| Formula | System | Method | Remark | Result |
|---|---|---|---|---|
| clean (0001) facet of Ru | reaction CF3C2H4SH → C3H4F3S* + H* (by S-H scission), 10 Pa gas pressure, 1.01 nm² cell | transition-state theory on optB88-vdW//r²SCAN+rVV10 | r2SCAN+rVV10 missed its lab check on sticking probabilities; an upper limit; no saddle was found | log10(net TOF / s⁻¹) at 150 °C, without competing reactions 4.4; log10(net TOF / s⁻¹) at 250 °C, without competing reactions 4.3; log10(net TOF / s⁻¹) at 350 °C, without competing reactions 4.3; log10(net TOF / s⁻¹) at 450 °C, without competing reactions 4.2 |
| clean (111) facet of Cu | reaction HfCl4 → HfCl3* + Cl* at a full inhibitor layer of pivalic acid (bound by tBuCOOH → C5H9O2* + ½ H2; 3.4 per nm²), less one molecule per cell,, 10 Pa gas pressure, 1.48 nm² cell | transition-state theory on r²SCAN+rVV10 | not checked against measurements; the inhibitors move aside, over an unknown barrier; the product can fall back, so it assumes a further step that takes 1 s; with estimated vibrations | log10(net TOF / s⁻¹) at 150 °C, without competing reactions 0.0; log10(net TOF / s⁻¹) at 250 °C, without competing reactions 0.2; log10(net TOF / s⁻¹) at 350 °C, without competing reactions 0.3 |
| OH-terminated a-Ta2O5 (4.7 groups/nm²) following O–H* + Ru(C5H4C2H5)2(g) → O–Ru(C5H4C2H5)* + C5H5C2H5(g) | reaction Ru(EtCp)* + H2 → RuH* + EtCpH, 10 Pa gas pressure, 1.27 nm² cell | transition-state theory on optB88-vdW//r²SCAN+rVV10 | not checked against measurements; a lower path may exist; a structure isn't fully relaxed; one patch of a glass that a learned potential made; other bonds change too; the adsorbed molecule has a nearly broken bond; the product can fall back, so it assumes a further step that takes 1 s; the saddle covers only part of the step; the slab has a lower form; with estimated vibrations | log10(net TOF / s⁻¹) at 150 °C, without competing reactions -16.3; log10(net TOF / s⁻¹) at 250 °C, without competing reactions -15.4; log10(net TOF / s⁻¹) at 350 °C, without competing reactions -14.8; log10(net TOF / s⁻¹) at 450 °C, without competing reactions -14.4 |
| a-Al2O3 with a surface OH coverage of 7.2 per nm² | reaction InMe3 → InMe2* + Me* (InMe3 = trimethylindium), 10 Pa gas pressure, 1.11 nm² cell | transition-state theory on rev-vdW-DF2//r²SCAN+rVV10 | this method missed its lab check on sticking probabilities; includes a surface proton's move; one patch of a glass that a learned potential made; the product can fall back, so it assumes a further step that takes 1 s; the slab has a lower form; with estimated vibrations | log10(net TOF / s⁻¹) at 150 °C, without competing reactions -2.4; log10(net TOF / s⁻¹) at 250 °C, without competing reactions -4.9; log10(net TOF / s⁻¹) at 350 °C, without competing reactions -6.6; log10(net TOF / s⁻¹) at 450 °C, without competing reactions -7.8 |
| a-TiO2 with a surface OH coverage of 4.1 per nm² | reaction O-[C5H13O2Si]* + MoO2Cl2 → O-MoOCl2(O[C5H13O2Si])* at a full inhibitor layer of trimethoxy(propyl)silane (bound by Si(nPr)(OMe)3 + H* → SiC5H13O2* + CH4O; 2.0 per nm²), 10 Pa gas pressure, 1.46 nm² cell | transition-state theory on optB88-vdW//r²SCAN+rVV10 | not checked against measurements; an unconfirmed saddle; one patch of a glass that a learned potential made; the product can fall back, so it assumes a further step that takes 1 s; with estimated vibrations | log10(net TOF / s⁻¹) at 250 °C, without competing reactions -8.3; log10(net TOF / s⁻¹) at 400 °C, without competing reactions -9.4; log10(net TOF / s⁻¹) at 550 °C, without competing reactions -10.2 |
| a-SiO2 with a surface OH coverage of 4.1 per nm² | reaction O-H* + RuCpEt(CO)2 → O-RuEt(CO)2* + CpH (RuCpEt(CO)2 = dicarbonyl(cyclopentadienyl)(ethyl)ruthenium) at a full inhibitor layer of (dimethylamino)trimethylsilane (bound by SiMe3(NMe2) + H* → SiC3H9* + C2H7N; 2.8 per nm²), less one molecule per cell,, 10 Pa gas pressure, 1.45 nm² cell | transition-state theory on HSE06-D3(BJ)//r²SCAN+rVV10 | not checked against measurements; one patch of a glass that a learned potential made; the slab has a lower form; with estimated vibrations | log10(net TOF / s⁻¹) at 150 °C, without competing reactions -16.4; log10(net TOF / s⁻¹) at 250 °C, without competing reactions -13.0; log10(net TOF / s⁻¹) at 350 °C, without competing reactions -10.9 |
| clean (110) facet of W | reaction Mo(CO)6 → Mo(CO)5* + CO* at a full inhibitor layer of butylphosphonic acid (bound by BuPO3H2 → PC4H10O3* + ½ H2; 5.4 per nm²), less one molecule per cell,, 10 Pa gas pressure, 1.48 nm² cell | transition-state theory on r²SCAN+rVV10 | not checked against measurements; a higher saddle may lie on the way; from a constrained structure, not a true saddle; other bonds change too; the inhibitors move aside, over an unknown barrier; the reference layer relaxed to a lower form; with estimated vibrations | log10(net TOF / s⁻¹) at 150 °C, without competing reactions -23.6; log10(net TOF / s⁻¹) at 250 °C, without competing reactions -19.6; log10(net TOF / s⁻¹) at 350 °C, without competing reactions -16.8 |
| monoclinic ZrO2(-111), hydroxylated (4.5 bridging OH per nm²) | reaction OH* + aniline → NHPh* + H2O, 10 Pa gas pressure, 1.33 nm² cell | transition-state theory on HSE06-D3(BJ)//r²SCAN+rVV10 | r2SCAN+rVV10 missed its lab check on sticking probabilities; includes a rearrangement of the surface | log10(net TOF / s⁻¹) at 150 °C, without competing reactions -1.4; log10(net TOF / s⁻¹) at 250 °C, without competing reactions 2.0; log10(net TOF / s⁻¹) at 350 °C, without competing reactions 4.0; log10(net TOF / s⁻¹) at 450 °C, without competing reactions 4.1 |
| a-HfO2 with a surface OH coverage of 6.7 per nm² | reaction [C2H3O2]* + HfCp2Me2 → Me* + [C2H3O2]Hf(C5H5)2Me* (HfCp2Me2 = bis(cyclopentadienyl)dimethylhafnium) at a full inhibitor layer of acetic acid (bound by AcOH + OH* → C2H3O2* + H2O; 6.7 per nm²), 10 Pa gas pressure, 1.19 nm² cell | transition-state theory on rev-vdW-DF2//r²SCAN+rVV10 | not checked against measurements; from a constrained structure, not a true saddle; one patch of a glass that a learned potential made; the product can fall back, so it assumes a further step that takes 1 s; with estimated vibrations | log10(net TOF / s⁻¹) at 150 °C, without competing reactions -28.6; log10(net TOF / s⁻¹) at 250 °C, without competing reactions -26.1; log10(net TOF / s⁻¹) at 350 °C, without competing reactions -24.5 |
| AlN(0001) surface terminated by NH2 on three quarters of the top Al and by NH3 on the remaining quarter | reaction N-H* + Ru(PhEt)(Et-chd) → N-Ru(PhEt)(Et-chd·H)* (Ru(PhEt)(Et-chd) = (1-ethyl-1,4-cyclohexadiene)(ethylbenzene)ruthenium), 10 Pa gas pressure, 1.00 nm² cell | transition-state theory on optB88-vdW//r²SCAN+rVV10 | r2SCAN+rVV10 missed its lab check on sticking probabilities; a lower path may exist; crowded by its periodic images; includes a surface proton's move; the polar slab has an unscreened field; the product can fall back, so it assumes a further step that takes 1 s; with estimated vibrations | log10(net TOF / s⁻¹) at 150 °C, without competing reactions -34.0; log10(net TOF / s⁻¹) at 250 °C, without competing reactions -30.7; log10(net TOF / s⁻¹) at 350 °C, without competing reactions -28.5; log10(net TOF / s⁻¹) at 450 °C, without competing reactions -26.9 |
| Co(0001) with 1 ML of H in fcc hollow sites | reaction SiMe3(NMe2) → C5H14NSi* + H* (by C-H scission; SiMe3(NMe2) = (dimethylamino)trimethylsilane), 10 Pa gas pressure, 0.84 nm² cell | transition-state theory on r²SCAN+rVV10 | this method missed its lab check on sticking probabilities; another reaction may be faster; assumes that the H is carried off; its electronic state is in doubt | log10(net TOF / s⁻¹) at 150 °C, without competing reactions -16.0; log10(net TOF / s⁻¹) at 250 °C, without competing reactions -12.9; log10(net TOF / s⁻¹) at 350 °C, without competing reactions -10.8; log10(net TOF / s⁻¹) at 450 °C, without competing reactions -9.3 |
| a-Si3N4 with 4.3 NH2/nm² and 4.3 NH/nm² | reaction N-H* + MoCp2H2 → N-MoH2(C5H5)* + CpH (MoCp2H2 = bis(cyclopentadienyl)dihydridomolybdenum), 10 Pa gas pressure, 1.16 nm² cell | transition-state theory on rev-vdW-DF2//r²SCAN+rVV10 | this method missed its lab check on sticking probabilities; its edge-sharing tetrahedra may be unusually reactive; one patch of a glass that a learned potential made; the slab has a lower form | log10(net TOF / s⁻¹) at 150 °C, without competing reactions -17.1; log10(net TOF / s⁻¹) at 250 °C, without competing reactions -14.1; log10(net TOF / s⁻¹) at 350 °C, without competing reactions -12.1; log10(net TOF / s⁻¹) at 450 °C, without competing reactions -10.6 |
| Si(100)-(2×1), with one H on each dimer atom | reaction SiH2I2 → SiH2I* + I* (opening one of the surface's Si-Si bonds), 1.18 nm² cell, gas at 10 Pa | transition-state theory on HSE06-D3(BJ)//r²SCAN+rVV10 | r2SCAN+rVV10 missed its lab check on sticking probabilities; with estimated vibrations | log10(net TOF / s⁻¹) at 150 °C, without competing reactions -15.1; log10(net TOF / s⁻¹) at 250 °C, without competing reactions -12.2; log10(net TOF / s⁻¹) at 350 °C, without competing reactions -10.2; log10(net TOF / s⁻¹) at 450 °C, without competing reactions -9.0 |
| bare Mo(110) | reaction [C2H5O]* + Ru(EtCp)2 → EtCp* + [C2H5O]Ru(EtCp) (Ru(EtCp)2 = bis(ethylcyclopentadienyl)ruthenium) at a full inhibitor layer of ethanol (bound by EtOH → C2H5O* + ½ H2; 5.9 per nm²), less one molecule per cell,, 1.54 nm² cell, gas at 10 Pa | transition-state theory on r²SCAN+rVV10 | not checked against measurements; a lower path may exist; from a constrained structure, not a true saddle; the final products' energy is unknown; the reference layer relaxed to a lower form; with estimated vibrations | log10(net TOF / s⁻¹) at 150 °C, without competing reactions -43.6; log10(net TOF / s⁻¹) at 250 °C, without competing reactions -35.5; log10(net TOF / s⁻¹) at 350 °C, without competing reactions -30.0 |
| bare (100) face of TiN | reaction PhNMe2 → C8H10N* + H* (by C-H scission, on the surface's metal atoms; PhNMe2 = N,N-dimethylaniline), 10 Pa gas pressure, 1.16 nm² cell | transition-state theory on optB88-vdW//r²SCAN+rVV10 | r2SCAN+rVV10 missed its lab check on sticking probabilities; assumes that the H is carried off | log10(net TOF / s⁻¹) at 150 °C, without competing reactions -5.6; log10(net TOF / s⁻¹) at 250 °C, without competing reactions -3.7; log10(net TOF / s⁻¹) at 350 °C, without competing reactions -3.4; log10(net TOF / s⁻¹) at 450 °C, without competing reactions -3.2 |
| amorphous WO3 slab with a surface OH density of 4.1 per nm², modeling the native oxide on tungsten | reaction O-H* + Ru(EtCp)2 → O-Ru(EtCp)* + EtCpH (Ru(EtCp)2 = bis(ethylcyclopentadienyl)ruthenium), 10 Pa gas pressure, 1.46 nm² cell | transition-state theory on HSE06-D3(BJ)//r²SCAN+rVV10 | r2SCAN+rVV10 missed its lab check on sticking probabilities; a lower path may exist; one patch of a glass that a learned potential made | log10(net TOF / s⁻¹) at 150 °C, without competing reactions -5.5; log10(net TOF / s⁻¹) at 250 °C, without competing reactions -3.4; log10(net TOF / s⁻¹) at 350 °C, without competing reactions -2.2; log10(net TOF / s⁻¹) at 450 °C, without competing reactions -1.4 |